Calculated properties

Within ωB97M-V without VV10//ωB97X-D3(BJ), gaseous HI (name: hydrogen iodide) (remark: not checked against measurements) is found to have a rotationally averaged electronic polarisability in the static limit of 5.32 Å3.